First-principles data

Calculations on the (311) surface of L12 TiPt3 (space group Pm-3m) (5.9 Å thick film) with r2SCAN yield a mean nearest-neighbor separation of 2.583 Å, a film thickness (nucleus to nucleus) of 4.556 Å and a minimum interatomic distance of 2.388 Å. With r2SCAN, we obtain for the (100) surface of monoclinic Pb2Sn2SeTe3 (space group C2/m) (14.5 Å thick film) a mean nearest-neighbor separation of 2.978 Å, a film thickness (nucleus to nucleus) of 14.86 Å and a minimum interatomic distance of 2.851 Å. Calculations on a (110) surface slab of cadmium zinc selenide (Cd2ZnSe3) (approximately 8 Å in thickness, {21-30}-oriented in the parent hexagonal frame, sulfur in place of the outermost selenium) with PBEsol yield a mean nearest-neighbor separation of 2.444 Å, a height difference Δz between the highest and lowest atoms of 7.118 Å and a substituent–host nearest-neighbor distance in the film of 2.290 Å. With HSE06, we obtain for the (010) surface of monoclinic Ga5AlP4As2 (space group Cm) (17.5 Å thick film) a mean nearest-neighbor separation of 2.369 Å, a film thickness (nucleus to nucleus) of 16.28 Å and a minimum interatomic distance of 2.323 Å. With r2SCAN, we obtain for the (101) surface of tetragonal zirconium zinc antimonide (Zr4ZnSb) (space group P4/mcc) (6.5 Å thick film) a mean nearest-neighbor separation of 2.817 Å, a film thickness (nucleus to nucleus) of 5.326 Å and a minimum interatomic distance of 2.694 Å. With r2SCAN, we obtain for the (0001) surface of trigonal lanthanum palladium boride (La2Pd6B) (space group P-3m1) (5.3 Å thick film) a mean nearest-neighbor separation of 2.306 Å, a film thickness (nucleus to nucleus) of 2.921 Å and a minimum interatomic distance of 2.125 Å. Calculations on a (001) surface slab of Sr-Ir-In compound SrIrIn2 (thickness of about 8 Å, with substitution of the outermost In by Al) with PBEsol yield a mean nearest-neighbor separation of 2.647 Å, a height difference Δz between the highest and lowest atoms of 6.297 Å and a substituent–host nearest-neighbor distance in the film of 2.433 Å. With r2SCAN, we obtain for the (010) surface of monoclinic hafnium platinum silicide (HfPtSi) (space group P21/m) (5.8 Å thick film) a mean nearest-neighbor separation of 2.531 Å, a film thickness (nucleus to nucleus) of 4.303 Å and a minimum interatomic distance of 2.368 Å. Calculations on the (010) surface of Y4Co4Ga (space group C2/m) (4.0 Å film) with PBEsol yield a mean nearest-neighbor separation of 2.423 Å, a film thickness (nucleus to nucleus) of 2.642 Å and a minimum interatomic distance of 2.214 Å. Calculations on the (110) surface of tetragonal Sc-Fe-Ag compound Sc2FeAg (space group P4/mmm) (8.8 Å thick film) with r2SCAN (remark: doubtful) yield a mean nearest-neighbor separation of 2.673 Å, a film thickness (nucleus to nucleus) of 6.743 Å and a minimum interatomic distance of 2.489 Å. With r2SCAN, we obtain for the (001) surface of Ca2RhN2 (space group I4/mmm) (6.1 Å film) a mean nearest-neighbor separation of 2.126 Å, a film thickness (nucleus to nucleus) of 3.740 Å and a minimum interatomic distance of 1.855 Å. With HSE06, we obtain for the (001) surface of orthorhombic rubidium thallium bromide (Rb2TlBr3) (space group Immm) (14.3 Å thick film) a mean nearest-neighbor separation of 3.358 Å, a film thickness (nucleus to nucleus) of 12.01 Å and a minimum interatomic distance of 3.309 Å.